face-centered tetragonal In, substitutional Pt impurity (Pt_In), 1/32 substitution | GGA-PBEsol (remark: doubtful: the cells may differ in a second way, such as a distortion that only some of them made, so their differences needn't come from the stated change) | avg. dopant–NN distance (12 neighbors) 3.310 Å
Fe11Co in P-6m2, Al replacing Fe (Al_Fe) (site 6 of 6), 2.27% Al doping | r²SCAN (remark: doubtful: the cells may be in different spin or electronic states, so their differences needn't come from the stated change) | avg. dopant–NN distance (12 neighbors) 2.563 Å
Cu15In4 in P4/mmm, Pt replacing Cu (Pt_Cu) (site 2 of 6), 6.67% Pt doping | r²SCAN | avg. dopant–NN distance (12 neighbors) 2.734 Å | volumetric strain based on volume per atom 1.413 %
L12 FePd3 in Pm-3m, Be replacing Pd (Be_Pd), 1/24 substitution | r²SCAN | avg. dopant–NN distance (12 neighbors) 2.664 Å | volumetric strain based on volume per atom -1.101 %
Tl2ReCl6 in Fm-3m, Cd replacing Tl (Cd_Tl), 1/8 substitution | r²SCAN (remark: not the ground state; doubtful: the cell's symmetry or starting geometry may have kept it from a lower structure) | avg. dopant–NN distance (12 neighbors) 3.436 Å | volumetric strain based on volume per atom -1.034 %
rhombohedral KNbO3 in R3m, Ta replacing K (Ta_K), 1/7 substitution | r²SCAN (remark: doubtful: the result may have an error that comes from the set-up or the analysis) | avg. dopant–NN distance (12 neighbors) 2.734 Å
Ba5Hf4S13 in I4/mmm, Ca replacing Ba (Ca_Ba) (site 2 of 3), 1/10 substitution | r²SCAN (remark: doubtful: the result may have an error that comes from the set-up or the analysis) | avg. dopant–NN distance (12 neighbors) 3.481 Å
A15 Nb3Al in Pm-3n, Ga replacing Al (Ga_Al), 12.5% Ga doping | r²SCAN (remark: doubtful: the cells may differ in a second way, such as a distortion that only some of them made, so their differences needn't come from the stated change) | avg. dopant–NN distance (12 neighbors) 2.900 Å